{"compound": "amorphous 1:2:1 indium-gallium-zinc oxide", "system": "O atom (bonded to 2 In and 2 Zn; 2.77 Å from the defect) at interstitial H (charge +1; as a hydroxyl; nearest metals Ga at 2.4 Å, Ga at 2.5 Å, In at 2.6 Å, Ga at 2.7 Å and In at 3.0 Å)", "method": "r2SCAN", "remark": "not checked against measurements; a learned potential made the glass; without the cell's charged background, about 0.2 eV higher per unit of positive charge; with the core hole its sign may differ", "initial-state ΔBE(O 1s) vs. the O mean in the defect-free film [eV]": -0.49, "initial-state O 1s core-level binding energy shift relative to the same atom in the defect-free structure [eV]": -0.09}
{"compound": "amorphous Ga-Zn oxide (Ga:Zn = 5:1)", "system": "O atom (bonded to 2 Ga and 1 Zn; 1.81 Å from the defect) at interstitial H (charge -1; as a hydroxyl; nearest metals Ga at 2.3 Å, Zn at 2.4 Å, Ga at 2.6 Å, Ga at 3.1 Å and Zn at 3.2 Å)", "method": "r2SCAN", "remark": "not checked against measurements; a learned potential made the glass; metals trap two of the electrons; without the cell's charged background, about 0.2 eV higher per unit of positive charge; with the core hole its sign may differ", "initial-state ΔBE(O 1s) vs. the O mean in the defect-free film [eV]": 0.10, "initial-state O 1s core-level binding energy shift relative to the same atom in the defect-free structure [eV]": 0.07}
{"compound": "Ga2O3 with an amorphous structure", "system": "O atom (bonded to 3 Ga; 2.86 Å from the defect) at an O vacancy holding two H (charge 0; as two H on metals; the missing O was bonded to 3 Ga; nearest metals Ga at 1.8 Å, Ga at 1.9 Å, Ga at 2.0 Å, Ga at 2.8 Å and Ga at 3.2 Å)", "method": "r2SCAN", "remark": "not checked against measurements; a learned potential made the glass; with the core hole its sign may differ", "initial-state ΔBE(O 1s) vs. the O mean in the defect-free film [eV]": 0.05, "initial-state O 1s core-level binding energy shift relative to the same atom in the defect-free structure [eV]": -0.04}
{"compound": "amorphous 3:1:2 indium-gallium-zinc oxide", "system": "O atom (bonded to 1 In, 1 Ga and 1 Zn; 2.48 Å from the defect) at interstitial H (charge +1; as a hydroxyl; nearest metals Zn at 2.3 Å, Zn at 2.5 Å, Zn at 2.8 Å, Ga at 3.1 Å and Zn at 3.1 Å)", "method": "r2SCAN", "remark": "not checked against measurements; a learned potential made the glass; without the cell's charged background, about 0.2 eV higher per unit of positive charge; with the core hole its sign may differ", "initial-state ΔBE(O 1s) vs. the O mean in the defect-free film [eV]": 0.15, "initial-state O 1s core-level binding energy shift relative to the same atom in the defect-free structure [eV]": 0.02}